Computed values

PBEsol gives (Zn, La) co-substituted perovskite BaZrO3 (1 Zn on Zr sites and 2 La on Ba sites per 8 formula units) (minimum-energy configuration among those sampled, fully optimized, P1 symmetry, a ≤ b ≤ c in pseudocubic notation, monodomain, clamped-cell response at 0 K) (remark: not checked against measurements; the cell is polar, so this may be a frozen ferroelectric's response) an εr along b between E = −1 and +1 MV/cm of 47.1, an induced polarization along b at 1 MV/cm (stiffer sense) of 3.93 μC/cm2, an energy-storage density W at E = 1 MV/cm (E ∥ b, stiffer polarity) of 1.95 J/cm³, a change in polarization on applying 1 MV/cm along the softer of the ±b directions of 4.23 μC/cm2 and a stored energy density at 1 MV/cm along the b axis for the softer field polarity of 2.15 J/cm³.
LDA gives the Ruddlesden–Popper (RP) compound Ba5Hf4O13 (stress-free, space group Ccce, the ideal Ruddlesden-Popper cell's axes a ≤ b, single domain at 0 K and fixed strain) (remark: not checked against measurements; its symmetry isn't settled) an εr along b between E = −1 and +1 MV/cm of 40.7, a b-axis polarization induced by an electric field of 1 MV/cm of 3.52 μC/cm2 and a charged energy density for a b-axis field of 1 MV/cm of 1.75 J/cm³.
LDA predicts that anatase TiO2 with 4 Ti replaced by V and 1 Ti vacancy per 12 f.u. (lowest-energy config. found, stress = 0, SG P1, ideal anatase axes, a ≤ b, single domain, const. strain, T = 0 K) (remark: the same calculation in r2SCAN+rVV10 missed its lab check; the cell is polar, so this may be a frozen ferroelectric's response) has a differential permittivity along a averaged over fields from −1 to +1 MV/cm of 57.1, a P(1 MV/cm) − P(0) along a in the stiffer sense of 4.92 μC/cm2, an energy storage density at 1 MV/cm along the a axis, in the stiffer sense of 2.40 J/cm³, a change in a-axis polarization from 0 to 1 MV/cm for the field polarity with the larger response of 5.02 μC/cm2 and an a-axis stored energy density U at 1 MV/cm for the softer polarity of 2.46 J/cm³.
LDA gives (Zn, Ta) co-doped BaTiO3 perovskite (1 Zn and 2 Ta on Ti sites per 8 f.u.) (lowest-energy config. found, zero-stress cell, s.g. Cm, pc axes a ≤ b ≤ c, monodomain, const. strain, 0 K) (remark: the same calculation in r2SCAN+rVV10 missed its lab check; the cell is polar, so this may be a frozen ferroelectric's response) an effective k value along c over ±1 MV/cm of 63.9, a field-induced polarization at 1 MV/cm along c (stiffer field polarity) of 5.24 μC/cm2, a capacitive energy density on charging to 1 MV/cm along +c or −c, whichever is dielectrically stiffer of 2.53 J/cm³, a dielectric polarization induced by a c-axis bias of 1 MV/cm of the softer polarity of 5.90 μC/cm2 and a stored energy density W at E = 1 MV/cm (E ∥ c, softer sense) of 2.95 J/cm³.
LDA predicts that (Ga, Nb) co-doped BaZrO3 perovskite (1 Ga and 1 Nb on Zr sites per 8 f.u.) (lowest-energy arrangement found, stress-free, space group C2/m, pseudocubic axes with a ≤ b ≤ c, single domain at 0 K, clamped strain) (remark: not checked against measurements) has an effective k value along c over ±1 MV/cm of 59.1, a c-axis induced polarization at E = 1 MV/cm of 5.15 μC/cm2 and a Wst (1 MV/cm, E ∥ c) of 2.49 J/cm³.